Calculated properties

PbAs₂O₆ in P-31m, at 10 GPa / GLLB-SC / computed minimum direct band gap 3.872 eV
Zn₂STe in Cm / DFT (LDA) / computed minimum direct band gap 0.383 eV
CsInSe₃ in P2₁/c, on the lattice of CsInTe3 / HSE06@PBE / computed minimum direct band gap 2.422 eV
SnSiC₂ in P6₃mc, -0.5% uniaxial strain along [0001] / B3LYP / computed minimum direct band gap 3.563 eV
6H-ZnS in P63mc, started as P63mc (form 2) / PBE0@PBE / computed minimum direct band gap 3.930 eV; vs measured: band gap = 3.84 eV (6H)
zinc-blende gallium antimonide / PBE0 / computed minimum direct band gap 1.348 eV; vs measured: band gap = 0.67 eV (direct)
Pb₂AsNbO₆ in Amm2 / HSE06@PBE / computed minimum direct band gap 3.055 eV
LuOBiS₂ in P4/nmm / PBE+D3(BJ)-ATM (remark: doubtful: the k-points may have missed a band edge, or a crossing of bands) / computed minimum direct band gap 0.874 eV
GeBi2Sb2Te7 in P3m1, +0.75% shear strain between [1-100] and [0001] / HSE06@PBE (remark: doubtful: the step to a band edge, which was taken from another method's bands, may not hold here) / computed minimum direct band gap 0.462 eV
Si3Ge3N8 in P-6 / DFT (PBEsol) / computed minimum direct band gap 3.187 eV
LiZnPS₄ (lithium zinc thiophosphate) in I-4, -4.5% biaxial strain in the (001) plane, other dimensions held / DFT (PBEsol) / computed minimum direct band gap 2.824 eV
InAl₂P₃ in P3m1 / DFT (LDA) / computed minimum direct band gap 1.737 eV